Computed values

[SCAN] Ta3Al2C (P4132), phosphorus dopant on a carbon site, 1 in every 4 substituted (remark: doubtful: it includes the strain energy of another functional's geometry): ΔE_sub = 0.75 eV
[DFT-PBEsol] HfNb2Al2 (P4/mbm), silicon dopant on an aluminum site, 1 in every 12 substituted: ΔE_sub = -1.54 eV
[r2SCAN+rVV10] Mg2CdZn2O5 (Imm2), Hg substituting for Zn (site 1 of 2), 1 in 10 (remark: doubtful: it includes the strain energy of another functional's geometry): ΔE_sub = 2.83 eV
[DFT-r2SCAN] V4ZnGeC2 (P-6m2), boron dopant on a carbon site, 1 in every 8 substituted: ΔE_sub = 0.77 eV
[DFT-r2SCAN] Ca2Mg3Ag (P63/mmc), Pb substituting for Ag, 1 in 6: ΔE_sub = -0.74 eV
[DFT (LDA)] In4TeS3 (Pm), bismuth dopant on a tellurium site, 1 in every 4 substituted (remark: doubtful: it includes the strain energy of another functional's geometry): ΔE_sub = 1.42 eV
[DFT (LDA)] CdZnSi2P4 (I-4), gold dopant on a cadmium site, 1 in every 5 substituted (remark: doubtful: it includes the strain energy of another functional's geometry): ΔE_sub = 1.04 eV
[DFT-r2SCAN] Hf3FeRh2 (P4/mmm), nickel dopant on a rhodium site, 1 in every 8 substituted (remark: doubtful): ΔE_sub = 1.14 eV
[DFT-r2SCAN] Pd2InSb (P-6m2), silicon dopant on an antimony site, 1 in every 8 substituted: ΔE_sub = 0.44 eV
[DFT-HSE06] PaO2 (Fm-3m), zirconium dopant on a protactinium site, 1 in every 8 substituted: ΔE_sub = 0.81 eV
[DFT-HSE06] Ti4Zr2C5 (C2/m), niobium dopant on a zirconium site, 1 in every 6 substituted (remark: doubtful: it includes the strain energy of another functional's geometry): ΔE_sub = 0.78 eV
[vdW-DF2] Sc2Pt9Ni (P4/mmm), Ta substituting for Sc, 1 in 4 (remark: doubtful: it includes the strain energy of another functional's geometry): ΔE_sub = 1.33 eV